## amorphous HfO2 with 6.7 OH per nm², then modified (OH replaced by F: 0.8 per nm²), recoil ejection of F from the surface, kick along the outward normal to the F atom, which has 1 F-Hf bond to the surface and is outermost, 1.19 nm² cell at 0 K
r2SCAN molecular dynamics results
remark: not checked against measurements; the fragment may still share charge with the slab where its flight was stopped; a learned potential made the glass; from the kinematics of one elastic head-on hit from behind, so not a sputtering threshold
minimum He projectile energy E_min for the threshold recoil: 14.2 eV
minimum Ne projectile energy E_min for the threshold recoil: 8.18 eV
minimum Ar projectile energy E_min for the threshold recoil: 9.35 eV
minimum Kr projectile energy E_min for the threshold recoil: 13.6 eV
minimum Xe projectile energy E_min for the threshold recoil: 18.5 eV
minimum incident electron energy to transfer the threshold recoil energy: 66.4 keV

## bare TiN(100) surface, recoil ejection of N from the surface, kick 25° from the outward normal at a random open azimuth to the N atom, which has 5 N-Ti bonds to the surface and is outermost, 0.71 nm² cell at 0 K
r2SCAN molecular dynamics results
remark: not checked against measurements; from the kinematics of one elastic head-on hit from behind, so not a sputtering threshold
minimum He projectile energy E_min for the threshold recoil: 16.5 eV
minimum Ne projectile energy E_min for the threshold recoil: 11.8 eV
minimum Ar projectile energy E_min for the threshold recoil: 14.8 eV
minimum Kr projectile energy E_min for the threshold recoil: 23.3 eV
minimum Xe projectile energy E_min for the threshold recoil: 32.8 eV
minimum incident electron energy to transfer the threshold recoil energy: 68.3 keV

## initially bare Si(100), with buckled dimers (p(2×2)), then modified (added HCl: 5.1 per nm²), recoil ejection of Cl from the surface, kick along the outward normal to the Cl atom, which has 1 Cl-Si bond to the surface and is outermost, 1.18 nm² cell at 0 K
r2SCAN molecular dynamics results
remark: this method missed its lab check on differences between elements' cohesive energies; the fragment may still share charge with the slab where its flight was stopped; from the kinematics of one elastic head-on hit from behind, so not a sputtering threshold
minimum He projectile energy E_min for the threshold recoil: 14.0 eV
minimum Ne projectile energy E_min for the threshold recoil: 5.52 eV
minimum Ar projectile energy E_min for the threshold recoil: 5.12 eV
minimum Kr projectile energy E_min for the threshold recoil: 6.10 eV
minimum Xe projectile energy E_min for the threshold recoil: 7.62 eV
minimum incident electron energy to transfer the threshold recoil energy: 76.7 keV

## bare m-ZrO2(-111) surface, recoil ejection of O from the surface, kick along the outward normal to the O atom, which has 2 O-Zr bonds to the surface and is outermost, 1.33 nm² cell at 0 K
r2SCAN molecular dynamics results
remark: not checked against measurements; from the kinematics of one elastic head-on hit from behind, so not a sputtering threshold
minimum He projectile energy E_min for the threshold recoil: 16.0 eV
minimum Ne projectile energy E_min for the threshold recoil: 10.4 eV
minimum Ar projectile energy E_min for the threshold recoil: 12.6 eV
minimum Kr projectile energy E_min for the threshold recoil: 19.1 eV
minimum Xe projectile energy E_min for the threshold recoil: 26.5 eV
minimum incident electron energy to transfer the threshold recoil energy: 70.1 keV

## Cl-modified Ru(0001) (1.3 Cl nm⁻² added to the bare surface), recoil ejection of Cl from the surface, kick along the outward normal to the Cl atom, which has 3 Cl-Ru bonds to the surface and is outermost, 0.76 nm² cell at 0 K
r2SCAN molecular dynamics results
remark: this method missed its lab check on differences between elements' cohesive energies; from the kinematics of one elastic head-on hit from behind, so not a sputtering threshold
minimum He projectile energy E_min for the threshold recoil: 10.8 eV
minimum Ne projectile energy E_min for the threshold recoil: 4.26 eV
minimum Ar projectile energy E_min for the threshold recoil: 3.95 eV
minimum Kr projectile energy E_min for the threshold recoil: 4.71 eV
minimum Xe projectile energy E_min for the threshold recoil: 5.88 eV
minimum incident electron energy to transfer the threshold recoil energy: 60.1 keV

## (100)-oriented Si0.5Ge0.5 (2×1 reconstruction, starting termination of one H per dimer atom, subsequent HCl uptake of 0.8 nm⁻²), recoil ejection of Cl from the surface, kick along the outward normal to the Cl atom, which has 1 Cl-Si bond to the surface and is outermost, 1.22 nm² cell at 0 K
r2SCAN molecular dynamics results
remark: not checked against measurements; from the kinematics of one elastic head-on hit from behind, so not a sputtering threshold
minimum He projectile energy E_min for the threshold recoil: 13.4 eV
minimum Ne projectile energy E_min for the threshold recoil: 5.28 eV
minimum Ar projectile energy E_min for the threshold recoil: 4.90 eV
minimum Kr projectile energy E_min for the threshold recoil: 5.84 eV
minimum Xe projectile energy E_min for the threshold recoil: 7.29 eV
minimum incident electron energy to transfer the threshold recoil energy: 73.5 keV

## initially bare α-quartz SiO2(0001), closed by siloxane bridges, then modified (added HF: 0.7 per nm²), recoil ejection of F from the surface, kick along the outward normal to the F atom, which has 1 F-Si bond to the surface and is outermost, 1.44 nm² cell at 0 K
r2SCAN molecular dynamics results
remark: not checked against measurements; from the kinematics of one elastic head-on hit from behind, so not a sputtering threshold
minimum He projectile energy E_min for the threshold recoil: 14.1 eV
minimum Ne projectile energy E_min for the threshold recoil: 8.14 eV
minimum Ar projectile energy E_min for the threshold recoil: 9.31 eV
minimum Kr projectile energy E_min for the threshold recoil: 13.5 eV
minimum Xe projectile energy E_min for the threshold recoil: 18.4 eV
minimum incident electron energy to transfer the threshold recoil energy: 66.1 keV

## monolayer WSe2, recoil ejection of Se from the surface, kick 25° from the outward normal at a random open azimuth to the Se atom, which has 3 Se-W bonds to the surface and is outermost, 1.51 nm² cell at 0 K
r2SCAN molecular dynamics results
remark: not checked against measurements; from the kinematics of one elastic head-on hit from behind, so not a sputtering threshold
minimum He projectile energy E_min for the threshold recoil: 34.3 eV
minimum Ne projectile energy E_min for the threshold recoil: 9.72 eV
minimum Ar projectile energy E_min for the threshold recoil: 7.06 eV
minimum Kr projectile energy E_min for the threshold recoil: 6.31 eV
minimum Xe projectile energy E_min for the threshold recoil: 6.72 eV
minimum incident electron energy to transfer the threshold recoil energy: 191 keV